Neutral Ni_{Pt} (site 2 of 2) in MnFePt2Ni12 in P4/mmm, No. 123 (32-site supercell) was studied in r²SCAN, where its density of states within about 0.4 eV of the Fermi energy equals 0.944 states/eV per atom, its cell spin magnetic moment equals 32.43 Bohr magnetons and its maximum local spin moment equals 3.704 Bohr magnetons.
Within vdW-DF3-opt2, Nb2WMo4 in R3m, No. 160 is found to have a density of states within about 0.4 eV of the Fermi energy of 0.530 states/eV per atom.
Neutral Vac_{Sn} (site 3 of 5) in La3ScSn12 in P4/mmm, No. 123 (32-site supercell) was studied in AM05, where its density of states within about 0.4 eV of the Fermi energy equals 0.555 states/eV per atom.
Within HSE, Si_{Ge} in beta-MoGe2 (1/18 substitution) is found to have a density of states within about 0.4 eV of the Fermi energy of 0.103 states/eV per atom.
Within r²SCAN, Bi substituting for In (site 2 of 2) in InSb-IV in Cmcm (1 in 12) (remark: doubtful: this method may have relaxed the cell to another structure than the given one) is found to have a density of states within about 0.4 eV of the Fermi energy of 0.367 states/eV per atom.
A neutral Ir-on-Y antisite in Y2Ir3Zn in R-3m (24-atom cell) was studied in PBEsol+U, where its density of states within about 0.4 eV of the Fermi energy equals 0.822 states/eV per atom.
O_{C} (next to 6 Zr) in Zr5TiC6 in P-1, No. 2 (1/18 substitution) was studied in HISS, where its density of states within about 0.4 eV of the Fermi energy equals 0.104 states/eV per atom.
Ag5Au3CuSn2 in Cm was studied in GGA-PBEsol, where its density of states within about 0.4 eV of the Fermi energy equals 0.322 states/eV per atom.
Hf_{Mo} in A15 Mo3Si (doped with 16.7% hafnium) was studied in DFT-LDA, where its density of states within about 0.4 eV of the Fermi energy equals 0.457 states/eV per atom.
Within r²SCAN, Hf3Se4 in P-1, No. 2 is found to have a density of states within about 0.4 eV of the Fermi energy of 0.450 states/eV per atom.
Within SCAN, Ti4Ir27Rh in Cmmm, No. 65 is found to have a density of states within about 0.4 eV of the Fermi energy of 0.715 states/eV per atom.
Zr_{Ti} in K2TiSnO6 in P4mm, No. 99 (1/4 substitution) was studied in TASK, where its density of states within about 0.4 eV of the Fermi energy equals 0.507 states/eV per atom, its spin polarization near the Fermi level equals -82.99 %, its cell spin magnetic moment equals 8 Bohr magnetons and its maximum local spin moment equals 0.556 Bohr magnetons.
Neutral N_{i} in C15 LuRh2 (24-site supercell) was studied in HSE, where its density of states within about 0.4 eV of the Fermi energy equals 0.543 states/eV per atom.
Within TPSS, I_{Te} in TaSiTe in P4/nmm, No. 129 (1/8 substitution) is found to have a density of states within about 0.4 eV of the Fermi energy of 0.460 states/eV per atom.
Within rev-vdW-DF2, Hf3Rh2In3 in P31m is found to have a density of states within about 0.4 eV of the Fermi energy of 0.453 states/eV per atom.
Pt_{Ru} in TaRuRh2 in P4/mmm, No. 123 (1/8 substitution) was studied in HSEsol, where its density of states within about 0.4 eV of the Fermi energy equals 0.446 states/eV per atom.
Within r²SCAN+SOC, Hf4PdCu in P4/mmm, No. 123 is found to have a density of states within about 0.4 eV of the Fermi energy of 0.637 states/eV per atom.
Pb_{Si} (site 1 of 2) in Ti2SiMoC4 in P3m1, No. 156 (1/6 substitution) was studied in r²SCAN, where its density of states within about 0.4 eV of the Fermi energy equals 0.362 states/eV per atom.
P substituting for O (site 2 of 4) in alpha-Cu3V2O8 in P-1 (1 in 16) was studied in r²SCAN, where its density of states within about 0.4 eV of the Fermi energy equals 0.191 states/eV per atom, its spin polarization near the Fermi level equals -42.97 %, its cell spin magnetic moment equals 2.997 Bohr magnetons and its maximum local spin moment equals 0.671 Bohr magnetons.
Neutral Bi_{i} in Bi5S8 in F-43m, No. 216 (26-site supercell) was studied in r²SCAN, where its density of states within about 0.4 eV of the Fermi energy equals 0.099 states/eV per atom.
Within HSE, a neutral Ge vacancy (site 1 of 8) in Sn5Ge8Si in Cm (42-atom cell) is found to have a density of states within about 0.4 eV of the Fermi energy of 0.143 states/eV per atom.
C_{N} (site 3 of 4) in Hf6TiN7 in I4/mmm, No. 139 (doped with 14.3% carbon) was studied in HSE, where its density of states within about 0.4 eV of the Fermi energy equals 0.269 states/eV per atom.
Within r²SCAN, GdCo2Si2 in I4/mmm, No. 139 is found to have a density of states within about 0.4 eV of the Fermi energy of 0.488 states/eV per atom and a maximum local spin moment of 7.167 Bohr magnetons.
Within HSE03, Sb_{S} (site 3 of 5) in Hf4NbS10 in C2/m, No. 12 (1/30 substitution) (remark: doubtful: the cells may differ in a second way, such as a distortion that only some of them made, so their differences needn't come from the stated change) is found to have a density of states within about 0.4 eV of the Fermi energy of 0.072 states/eV per atom.
ordered Mg0.125Cd0.625Hg0.25Te in Pm, No. 6 was studied in v2-sregTM, where its density of states within about 0.4 eV of the Fermi energy equals 0.345 states/eV per atom.
A neutral Ba vacancy in BaSrFe2O6 in P4/mmm (40-atom cell) was studied in GGA-PBEsol, where its density of states within about 0.4 eV of the Fermi energy equals 0.343 states/eV per atom, its spin polarization near the Fermi level equals -21.98 % and its maximum local spin moment equals 2.724 Bohr magnetons.
A neutral Ru-on-Y antisite (14-fold site) in Y4RuPt3 in P4/mmm (32-atom cell) was studied in vdW-DF2, where its density of states within about 0.4 eV of the Fermi energy equals 0.661 states/eV per atom.
K_{La} (next to 6 La and 6 Sc) in La2Sc in R32, No. 155 (1/16 substitution) was studied in HSE, where its density of states within about 0.4 eV of the Fermi energy equals 1.240 states/eV per atom.
TiHfCN in Pmm2, No. 25 was studied in r²SCAN, where its density of states within about 0.4 eV of the Fermi energy equals 0.273 states/eV per atom.
Within HSE, Sr2Au4AgGa3 in C222, No. 21 is found to have a density of states within about 0.4 eV of the Fermi energy of 0.367 states/eV per atom.
Co_{Al} in MoAl12 in Im-3, No. 204 (doped with 8.33% cobalt) was studied in DFT-LDA, where its density of states within about 0.4 eV of the Fermi energy equals 0.485 states/eV per atom.
Within DFT-LDA, Ge2Si3C3 in Amm2, No. 38 is found to have a density of states within about 0.4 eV of the Fermi energy of 0.121 states/eV per atom.